Simulation summary

CsLi₂ScI₆ (space group No. 148) was studied in r2SCAN+rVV10, where its electron mass (in the ab plane) equals 3.6 m_e.
ordered CaW₀.₅Mo₀.₅O₃ (space group No. 12) was studied in r2SCAN+U, where its electron mass (at 10° from the normal to the bc plane) equals 0.64 m_e, its electron mass (along b) equals 1.3 m_e and its electron mass (at 10° from c) equals 1.5 m_e.
C₁₀H₄Cl₄N₂O₂ (space group No. 15) was studied in r2SCAN+rVV10, where its electron mass (along b) equals 2.4 m_e, its electron mass (at 6° from the normal to the bc plane) equals 8.4 m_e and its electron mass (at 6° from c) equals 12 m_e.
La₂SiO₄(CN₂) (space group No. 2) was studied in DFT-r2SCAN, where its electron mass (at 12° from [011]) equals 5.2 m_e, its electron mass (at 16° from [1−11]) equals 14 m_e and its electron mass (at 7° from [10−1]) equals 20 m_e.
Within DFT-r2SCAN, BiAuO₂ (space group No. 11) is found to have an electron mass (at 9° from the normal to the ab plane) of 0.21 m_e, an electron mass (along b) of 0.45 m_e and an electron mass (at 9° from a) of 0.69 m_e.
Within r2SCAN+rVV10, K₄BiNp₃S₈ (space group No. 166) is found to have an electron mass (in the ab plane) of 0.64 m_e and an electron mass (along c) of 0.90 m_e.
Within DFT-r2SCAN, LiCeAgSe₃ (space group No. 11) is found to have an electron mass (at 5° from [101]) of 31 m_e and an electron mass (along b) of 34 m_e.
Within DFT-r2SCAN, AcCuTh₂N₄ (space group No. 63) is found to have an electron mass (along a) of 0.82 m_e, an electron mass (along b) of 1.6 m_e and an electron mass (along c) of 2.6 m_e.
KCdAs (space group P4/nmm) was studied in r2SCAN+rVV10, where its electron mass (in the ab plane) equals 0.10 m_e and its electron mass (along c) equals 0.16 m_e.
Within DFT-r2SCAN, BiCu₂O₂(AsO₄) (space group No. 62) is found to have an electron mass (along c) of 9.7 m_e, an electron mass (along b) of 18 m_e and an electron mass (along a) of 20 m_e.
ZnGa₃ON₃ (space group No. 1) was studied in DFT-r2SCAN, where its electron mass (at 14° from [1−11]) equals 0.19 m_e and its electron mass (across that direction) equals 0.18 m_e.
LiZn(CO₃)(OH) (space group No. 31) was studied in DFT-r2SCAN, where its electron mass (along b) equals 0.51 m_e, its electron mass (along a) equals 0.55 m_e and its electron mass (along c) equals 0.68 m_e.